Calculated properties

HSE06 predicts that C on N's site next to C on N's site in wurtzite AlN (P63mc) (remark: C_N–C_N(+4) may not be converged; C_N(+5) may not be converged) has a pairing energy for E_F at the VBM (energy cost of separating the pair) of 2.19 eV.
r2SCAN predicts that Ca on Zr's site next to Ti on Zr's site in monoclinic ZrO2 (P21/c) (remark: the host may rearrange around Ca_Zr–Ti_Zr(+1); a lower state of Ca_Zr–Ti_Zr(+1) may be missing; the host may rearrange around Ca_Zr(0)) has a pairing energy for Ca(Zr)^0 + Ti(Zr)^1+ → (Ca(Zr)–Ti(Zr))^1+ (energy cost of separating the pair) of 0.88 eV.
r2SCAN gives the (010) surface plane of Cr2P5O16 (P2/c) (terminated by 2 P, with 4 O beneath, from the bulk band edges) an electron affinity of 7.5 eV.
r2SCAN gives a random alloy of Ag0.5Hf0.5 (P6_3/mmc) an E_form of 0.1 eV/atom.